First-principles data

HSE gives VTaTi2C2 [No. 8] an E_form of -0.65 eV per atom.